Calculated properties

A vacancy on the O sublattice complexed with substitutional Zr on the Hf site (V_O–Zr_Hf) in m-HfO2 (O site, CN = 4 (Hf), d_avg = 2.20 Å, M = 1 μB (q = +1), 0 μB (q = 0), metastable at q = +1) was studied in r2SCAN + one-dimensional multiphonon theory with HSE06 coupling (remark: other routes probably dominate; such values missed their lab check badly, and real capture can be far faster), where its direct MPE electron capture cross section at 300 K (initial charge +1) equals 1.1e-15 cm².
Substitutional Te on the O site (Te_O) in monoclinic ZrO2 (O site, CN = 3 (Zr), d_avg = 2.09 Å, M = 1 μB (q = +3), 0 μB (q = +2), metastable at q = +3) was studied in HSE06 + one-dimensional multiphonon theory (remark: it has rearranged away from the named sites; one charge is never the lowest (negative U); the host also self-traps holes; the repulsion is overstated; depends on where the coupling is taken; such values missed their lab check badly, and real capture can be far faster), where its direct multiphonon-emission cross section for valence-band hole capture at 300 K, q = +2 equals 2.7e-23 cm², its direct multiphonon-emission cross section for valence-band hole capture at 450 K, q = +2 equals 4.2e-22 cm², its Cp (300 K, direct multiphonon capture, defect charge q = +2 before capture) equals 1.7e-16 cm³/s and its local Arrhenius activation energy of the cross-section for capturing a hole at charge +2, near 300 K equals 0.17 eV.
Substitutional Pb on the Ga site (Pb_Ga) in hexagonal GaN (total magnetization (μB): 1 for q = 0, 0 for q = -1) was studied in HISS + one-dimensional multiphonon theory with HSE06 coupling (remark: such values missed their lab check badly, and real capture can be far faster), where its direct MPE electron capture cross section at 300 K (initial charge 0) equals 1.1e-13 cm².
Within r2SCAN + one-dimensional multiphonon theory with HSE06 coupling, interstitial Ga in InGaZnO4 (space group P2/m) (with its cations ordered, net spin 0 μB at charge +3 and 1 μB at charge +2, in a metastable form at charge +3) (remark: the same atoms are lower as another defect; one charge is never the lowest (negative U); from an extrapolated curve; near or past the s-wave limit, so it only shows fast capture; such values missed their lab check badly, and real capture can be far faster) is found to have a direct MPE electron capture cross section at 300 K (initial charge +3) of 6e-13 cm².
Substitutional S on the N site (S_N) in β-Si3N4 (space group P63/m) (N site, CN = 3 (Si), d_avg = 1.73 Å, M = 0 μB (q = +1), 1 μB (q = 0)) was studied in HISS + one-dimensional multiphonon theory with HSE06 coupling (remark: one charge is never the lowest (negative U); one vibration describes it poorly; from an extrapolated curve; near or past the s-wave limit, so it only shows fast capture; such values missed their lab check badly, and real capture can be far faster), where its direct MPE electron capture cross section at 300 K (initial charge +1) equals 4e-13 cm².
An interstitial H atom complexed with Sn at a substitutional site (H_i–Sn_Ge) in α-Ge (total magnetization (μB): 1 for q = 0, 0 for q = -1) was studied in DD-r2SCAN + one-dimensional multiphonon theory with HSE06 coupling (remark: one charge is never the lowest (negative U); from an extrapolated curve; near or past the s-wave limit, so it only shows fast capture; such values missed their lab check badly, and real capture can be far faster), where its direct multiphonon-emission cross section for valence-band hole capture at 300 K, q = -1 equals 3.8e-14 cm².
Ru on Ga's site in zinc-blende GaP (space group F-43m) (net spin 0 μB at charge +1 and 1 μB at charge 0) was studied in HISS + one-dimensional multiphonon theory with HSE06 coupling (remark: other routes probably dominate; such values missed their lab check badly, and real capture can be far faster), where its direct multiphonon-emission cross section for valence-band hole capture at 300 K, q = 0 equals 7.4e-21 cm².
Within HISS + one-dimensional multiphonon theory with HSE06 coupling, an interstitial Ge atom (Ge_i) in diamond cubic Si (space group Fd-3m) (net magnetization 1 μB (q = +1), 0 μB (q = 0), metastable geometry for q = +1) (remark: one charge is never the lowest (negative U); from an extrapolated curve; such values missed their lab check badly, and real capture can be far faster) is found to have a direct multiphonon-emission cross section for valence-band hole capture at 300 K, q = 0 of 2e-15 cm².
Within HSE06 + one-dimensional multiphonon theory, Hg on Al's site in wurtzite AlN (space group P63mc) (net spin 1 μB at charge 0 and 0 μB at charge -1) (remark: from an extrapolated curve; other routes probably dominate; near or past the s-wave limit, so it only shows fast capture; such values missed their lab check badly, and real capture can be far faster) is found to have a direct multiphonon-emission cross section for valence-band hole capture at 300 K, q = -1 of 9.5e-15 cm², a direct multiphonon-emission cross section for valence-band hole capture at 150 K, q = -1 of 1.1e-14 cm², a direct multiphonon-emission cross section for valence-band hole capture at 450 K, q = -1 of 1.1e-14 cm², a Cp (300 K, direct multiphonon capture, defect charge q = -1 before capture) of 8.8e-08 cm³/s and a local Arrhenius activation energy of the cross-section for capturing a hole at charge -1, near 300 K of 0.00 eV.
Substitutional Pt on the Si site (Pt_Si) in zincblende Si0.5Ge0.5 (space group F-43m) (alloy with ordered site occupancy, spin-only moment 1 μ_B at charge state +1, 2 μ_B at charge state 0) was studied in DD-r2SCAN + one-dimensional multiphonon theory with HSE06 coupling (remark: the same atoms are lower as another defect; the spin is unsure; from an extrapolated curve; other routes probably dominate; such values missed their lab check badly, and real capture can be far faster), where its direct multiphonon-emission cross section for valence-band hole capture at 300 K, q = 0 equals 2.4e-17 cm².
Within HISS + one-dimensional multiphonon theory with HSE06 coupling, a vacancy of Si in Si2N2O (space group Cmc21) (net spin 0 μB at charge -2 and 1 μB at charge -3, in a metastable form at charge -3) (remark: a lower electronic state was found; the carrier changes its orbital on the way; one vibration describes it poorly; from an extrapolated curve; the repulsion is overstated; depends on where the coupling is taken; such values missed their lab check badly, and real capture can be far faster) is found to have a direct MPE electron capture cross section at 300 K (initial charge -2) of 1.7e-23 cm².
A vacancy on the O sublattice (V_O) in hafnon (HfSiO4) (total magnetization (μB): 1 for q = -1, 0 for q = -2) was studied in HSE06 + one-dimensional multiphonon theory (remark: one charge is never the lowest (negative U); the spin is unsure; a lower electronic state was found; the repulsion is overstated; such values missed their lab check badly, and real capture can be far faster), where its direct MPE electron capture cross section at 300 K (initial charge -1) equals 8.7e-19 cm², its direct MPE electron capture cross section at 150 K (initial charge -1) equals 5.9e-20 cm², its direct MPE electron capture cross section at 450 K (initial charge -1) equals 2.8e-18 cm², its direct multiphonon rate coefficient for electron capture at T = 300 K into the defect with initial charge q = -1 equals 4.1e-12 cm³/s and its thermal activation energy of σn near 300 K, electron capture at q = -1 equals 0.08 eV.
Within DD-r2SCAN + one-dimensional multiphonon theory with HSE06 coupling, substitutional F on the O site (F_O) in α-quartz SiO2 (space group P3221) (net magnetization 1 μB (q = 0), 0 μB (q = -1), metastable geometry for q = 0) (remark: one charge is never the lowest (negative U); it has rearranged away from the named sites; one vibration describes it poorly; near or past the s-wave limit, so it only shows fast capture; such values missed their lab check badly, and real capture can be far faster) is found to have a direct MPE electron capture cross section at 300 K (initial charge 0) of 7.7e-15 cm².
Within HISS + one-dimensional multiphonon theory with HSE06 coupling, Hf at a substitutional site (Hf_C) in cubic diamond (C) (total magnetization (μB): 1 for q = +1, 0 for q = 0) (remark: from an extrapolated curve; such values missed their lab check badly, and real capture can be far faster) is found to have a direct multiphonon-emission cross section for valence-band hole capture at 300 K, q = 0 of 3.5e-16 cm².
Within DD-r2SCAN + one-dimensional multiphonon theory with HSE06 coupling, substitutional Be on the C site (Be_C) in 4H-SiC (space group P63mc) (at the k site of C, total magnetic moment 1 μ_B for q = +3 and 0 μ_B for q = +2) (remark: it has rearranged away from the named sites; a lower electronic state was found; from an extrapolated curve; other routes probably dominate; such values missed their lab check badly, and real capture can be far faster) is found to have a direct MPE electron capture cross section at 300 K (initial charge +3) of 6.2e-23 cm².
Within HSE06 + one-dimensional multiphonon theory, substitutional P on the O site (P_O) in c-In2O3 (total magnetization (μB): 1 for q = +2, 0 for q = +1) (remark: it has rearranged away from the named sites; one charge is never the lowest (negative U); other routes probably dominate; such values missed their lab check badly, and real capture can be far faster) is found to have a direct MPE electron capture cross section at 300 K (initial charge +2) of 6.3e-15 cm², a direct MPE electron capture cross section at 150 K (initial charge +2) of 1.2e-14 cm², a direct MPE electron capture cross section at 450 K (initial charge +2) of 4.2e-15 cm², a direct multiphonon rate coefficient for electron capture at T = 300 K into the defect with initial charge q = +2 of 1.6e-07 cm³/s and a thermal activation energy of σn near 300 K, electron capture at q = +2 of -0.03 eV.